Crystal & Symmetry & Case & Theory & Remark & Result & experimental value \\
\hline
tetragonal MnSi$_{2}$ & I4/mmm, No. 139 & - & GGA-PBE & - & min. optical phonon freq. at Γ (imag. as negative) 267.9 cm-1 & - \\
AgMnO2 & Cmcm & - & MACE-MPA-0 (machine-learned potential) & - & min. optical phonon freq. at Γ (imag. as negative) 43.25 cm-1 & - \\
orthorhombic TiMo & Cmmm, No. 65 & +1% uniaxial strain along [010], other dimensions held & SevenNet-l3i5 (machine-learned potential) & - & min. optical phonon freq. at Γ (imag. as negative) 105.7 cm-1 & - \\
rhombohedral HgZnS$_{2}$ & R3m, No. 160 & +3% biaxial strain in the (0001) plane & GGA-PBE & - & min. optical phonon freq. at Γ (imag. as negative) 38.65 cm-1 & - \\
trigonal ZrV$_{5}$CN$_{5}$ & P3m1, No. 156 & - & PET-MAD-S 1.6 (machine-learned potential) & - & min. optical phonon freq. at Γ (imag. as negative) 93.40 cm-1 & - \\
orthorhombic Zr$_{2}$GeSiO$_{8}$ & Cmm2, No. 35 & on the lattice of Zr2TiSiO8 & GGA-PBE & - & min. optical phonon freq. at Γ (imag. as negative) 42.16 cm-1; relative permittivity ε$_{r}$ (electronic contribution, averaged over directions) 4.845; directionally averaged long-wavelength refractive index 2.201 & - \\
LuTaO4 & P-4m2 & at 6 GPa & GGA-PBEsol & - & min. optical phonon freq. at Γ (imag. as negative) -123.3 cm-1 & - \\
orthorhombic HgZnSSe & Pmm2, No. 25 & - & GGA-PBE & - & min. optical phonon freq. at Γ (imag. as negative) 34.78 cm-1 & - \\
hexagonal Cu$_{2}$SeTe & P$\bar{6}$m2, No. 187 & -1.6% uniaxial strain along [0001] & PET-OMAD-S (machine-learned potential) & - & min. optical phonon freq. at Γ (imag. as negative) 92.58 cm-1 & - \\
GeSb2Te4 & I-4m2 & - & GGA-PBEsol & - & min. optical phonon freq. at Γ (imag. as negative) -90.95 cm-1 & - \\
monoclinic Cd$_{3}$MgTe$_{2}$Se$_{2}$ & Pm, No. 6 & - & PET-OMAD-S (machine-learned potential) & - & min. optical phonon freq. at Γ (imag. as negative) 27.05 cm-1 & - \\
tetragonal CsO2 & I4/mmm & - & LDA & - & min. optical phonon freq. at Γ (imag. as negative) 153.9 cm-1 & - \\
hieratite (K$_{2}$SiF$_{6}$) & - & +3% biaxial strain in the (001) plane & GGA-PBE & - & min. optical phonon freq. at Γ (imag. as negative) -29.51 cm-1; relative permittivity ε$_{r}$ (electronic contribution, averaged over directions) 1.827; directionally averaged long-wavelength refractive index 1.351; linear birefringence (e-ray index minus o-ray index) -0.003 & unstrained K2SiF6 (Fm-3m): refractive index = 1.339 (single crystal, at 589 nm, 298 K) \\
monoclinic TaVS$_{5}$ & P2/m, No. 10 & - & PET-MAD-S 1.6 (machine-learned potential) & - & min. optical phonon freq. at Γ (imag. as negative) 40.34 cm-1 & - \\
MgCoO2 & Pmc21 & - & PET-OMat-S (machine-learned potential) & not the ground state & min. optical phonon freq. at Γ (imag. as negative) 98.48 cm-1 & - \\
rhombohedral SiO$_{2}$ & R32, No. 155 & - & GGA-PBE & - & min. optical phonon freq. at Γ (imag. as negative) 54.45 cm-1; relative permittivity ε$_{r}$ (electronic contribution, averaged over directions) 2.114; directionally averaged long-wavelength refractive index 1.454; linear birefringence (e-ray index minus o-ray index) 0.017 & SiO2 (amorphous): electronic permittivity = 2.13; SiO2 (phase not stated): size of the birefringence = 0.009; SiO2 (quartz, P3121): refractive index = 1.544 (optical frequencies) \\
wurtzite BeO & P63mc & +3% uniaxial strain along [0001] & GGA-PBEsol & - & min. optical phonon freq. at Γ (imag. as negative) 315.4 cm-1; relative permittivity ε$_{r}$ (electronic contribution, averaged over directions) 3.136 & unstrained BeO (wurtzite, P63mc): electronic permittivity = 2.95 \\
cubic SrTiO$_{3}$ & Pm$\bar{3}$m, No. 221 & - & PET-OMAD-S (machine-learned potential) & - & min. optical phonon freq. at Γ (imag. as negative) -61.03 cm-1 & - \\
InTe & - & sheet & LDA & - & min. optical phonon freq. at Γ (imag. as negative) 31.51 cm-1 & - \\
tetragonal perovskite BaTiO$_{3}$ & - & +3% biaxial strain in the (100) plane & LDA & - & min. optical phonon freq. at Γ (imag. as negative) -233.0 cm-1 & - \\
tetragonal PbBi$_{2}$Te$_{4}$ & I$\bar{4}$m2, No. 119 & - & GGA-PBE & - & min. optical phonon freq. at Γ (imag. as negative) -66.83 cm-1 & - \\
ZnSiN2 & R3m & - & GGA-PBE & - & min. optical phonon freq. at Γ (imag. as negative) 164.3 cm-1 & - \\
trigonal Hg$_{2}$Zn$_{2}$S$_{3}$Se & P3m1, No. 156 & - & SevenNet-l3i5 (machine-learned potential) & - & min. optical phonon freq. at Γ (imag. as negative) 24.36 cm-1 & - \\
monoclinic Mg$_{4}$ZnO$_{5}$ & C2/m, No. 12 & - & GGA-PBE & - & min. optical phonon freq. at Γ (imag. as negative) 138.1 cm-1; relative permittivity ε$_{r}$ (electronic contribution, averaged over directions) 3.518; directionally averaged long-wavelength refractive index 1.876 & - \\
tetragonal Ba$_{2}$AlTaO$_{6}$ & P4/mmm, No. 123 & - & GGA-PBE & - & min. optical phonon freq. at Γ (imag. as negative) 96.29 cm-1; relative permittivity ε$_{r}$ (electronic contribution, averaged over directions) 4.900; directionally averaged long-wavelength refractive index 2.214 & - \\
hexagonal ScIn$_{3}$C$_{3}$ & P$\bar{6}$m2, No. 187 & - & r²SCAN & - & min. optical phonon freq. at Γ (imag. as negative) 56.50 cm-1 & - \\
rhombohedral LuGaAl$_{2}$O$_{6}$ & R3, No. 146 & - & GGA-PBE & - & min. optical phonon freq. at Γ (imag. as negative) 142.7 cm-1; relative permittivity ε$_{r}$ (electronic contribution, averaged over directions) 3.857; directionally averaged long-wavelength refractive index 1.964; linear birefringence (e-ray index minus o-ray index) -0.005 & - \\
monoclinic PtPd$_{2}$NiSi$_{4}$ & Pm, No. 6 & - & MACE-MPA-0 (machine-learned potential) & - & min. optical phonon freq. at Γ (imag. as negative) 68.78 cm-1 & - \\
ScGaAl2O6 & Cm & - & MACE-MPA-0 (machine-learned potential) & - & min. optical phonon freq. at Γ (imag. as negative) 125.5 cm-1 & - \\
orthorhombic MgZnF$_{4}$ & Cmmm, No. 65 & - & GGA-PBE & doubtful & min. optical phonon freq. at Γ (imag. as negative) 82.71 cm-1 & - \\
ScInN2 & P4/mmm & - & GGA-PBEsol & - & min. optical phonon freq. at Γ (imag. as negative) 151.0 cm-1 & - \\
LiGdOS & P4/nmm & - & MACE-MPA-0 (machine-learned potential) & - & min. optical phonon freq. at Γ (imag. as negative) 40.83 cm-1 & - \\